InGa5PAs5 in P2, Se substituting for As (site 3 of 3), 1 in 10; r²SCAN (remark: doubtful); substitution energy 0.5 eV